Calculated properties

rMS-RPBEl gives Be2PN3 in Cmc21 (+1.5% uniaxial strain along [001], other dimensions held) an energy difference ΔE with respect to the unstrained lattice of 2.740 meV/atom and a tension-positive uniaxial stress of 7.936 GPa.
DFT-LDA predicts that In5As2Sb3 in Imm2 (-1.5% biaxial strain in the (001) plane) has an energy difference ΔE with respect to the unstrained lattice of 3.087 meV/atom and a mean in-plane stress σ_∥ (positive = tensile) of -1.077 GPa.
TM predicts that Ta2SrBa3O9 in P-3m1 ((10-10) biaxial strain, ε = -1.2%) has an energy difference ΔE with respect to the unstrained lattice of 2.875 meV/atom and a mean in-plane stress σ_∥ (positive = tensile) of -2.269 GPa.
PET-MAD-S 1.6 (machine-learned potential) gives ordered Mg0.75Zn0.25O in Cmmm ((001) plane strained biaxially by +3.6%, remaining dimensions unchanged) an energy difference ΔE with respect to the unstrained lattice of 28.07 meV/atom and a mean in-plane stress σ_∥ (positive = tensile) of 12.30 GPa.
PET-OMat-S (machine-learned potential) gives FeCr3Mo2 in R-3m (+1.5% [11-20] uniaxial strain) an energy difference ΔE with respect to the unstrained lattice of 1.876 meV/atom and a tension-positive uniaxial stress of 3.029 GPa.
DFT (r2SCAN) gives Sn2LiI5 in C2 (-1% [100] uniaxial strain) an energy difference ΔE with respect to the unstrained lattice of 0.222 meV/atom and a tension-positive uniaxial stress of -0.179 GPa.
DFT (PBEsol) predicts that ZnSiN2 in I-42d ((110) biaxial strain, ε = +3%) has an energy difference ΔE with respect to the unstrained lattice of 24.19 meV/atom and a mean in-plane stress σ_∥ (positive = tensile) of 12.22 GPa.
SevenNet-l3i5 (machine-learned potential) gives AlIn3As2Sb2 in Cmm2 (-0.5% [010] uniaxial strain) an energy difference ΔE with respect to the unstrained lattice of 0.133 meV/atom and a tension-positive uniaxial stress of -0.272 GPa.
PET-OMat-S (machine-learned potential) predicts that CrBa2SbO6 in Fm-3m ((111) biaxial strain, ε = +1.5%) has an energy difference ΔE with respect to the unstrained lattice of 5.656 meV/atom and a mean in-plane stress σ_∥ (positive = tensile) of 4.316 GPa.
PET-MAD-S 1.6+D3(BJ) (machine-learned potential) predicts that GaSnCsF6 in P1 (-1.2% [001] uniaxial strain) has an energy difference ΔE with respect to the unstrained lattice of 0.100 meV/atom and a tension-positive uniaxial stress of -0.160 GPa.
DFT (r2SCAN) gives Al2Ru in Fddd ((001) biaxial strain, ε = -2%) an energy difference ΔE with respect to the unstrained lattice of 14.30 meV/atom and a mean in-plane stress σ_∥ (positive = tensile) of -8.730 GPa.
DFT (r2SCAN) predicts that corundum V2O3 in R-3c ((11-20) biaxial strain, ε = -2%) (remark: doubtful) has an energy difference ΔE with respect to the unstrained lattice of 4.648 meV/atom and a mean in-plane stress σ_∥ (positive = tensile) of -4.786 GPa.
PET-OMat-S (machine-learned potential) gives PbNa2I4 in Cmmm ((001) biaxial strain, ε = +1.2%) an energy difference ΔE with respect to the unstrained lattice of 0.668 meV/atom and a mean in-plane stress σ_∥ (positive = tensile) of 0.213 GPa.
DFT (r2SCAN) gives Al2MnV in F-43m (ε = -3% along [110], all other strain components zero) an energy difference ΔE with respect to the unstrained lattice of 11.24 meV/atom and a tension-positive uniaxial stress of -9.868 GPa.
N12 predicts that ZrRuTe in F-43m (+1.6% uniaxial strain along [111]) has an energy difference ΔE with respect to the unstrained lattice of 2.791 meV/atom and a tension-positive uniaxial stress of 2.843 GPa.
MACE-MPA-0 (machine-learned potential) gives SnPbIn2Rb2 in P4mm (+5.4% [001]/[110] shear strain) an energy difference ΔE with respect to the unstrained lattice of 2.121 meV/atom and a stress in shear of 0.341 GPa.